Formula, Method, Remark, Net Bader charge on the adsorbate [e], Work function change on adsorption (one adsorbate per 1.16 nm²) [eV], Highest harmonic wavenumber of the adsorbate [cm-1]
Rh(PF3)2 adsorbed on the Rh(100) surface, rev-vdW-DF2, a ligand is bound by another atom than usual, -0.01, 0.32, 795